First-principles data

## LaNiP (space group P63/mmc), O substituting for P, 1 in 12
BEEF-vdW results
density of states within about 0.4 eV of the Fermi level: 0.507 states/eV per atom